* MoNb₄Si (No. 65): DFT-r2SCAN average distance from Mo to its 14 nearest neighbors 2.939 Å
* Mo₃Nb₂Si (No. 65): DFT-r2SCAN average distance from Mo to its 14 nearest neighbors 2.922 Å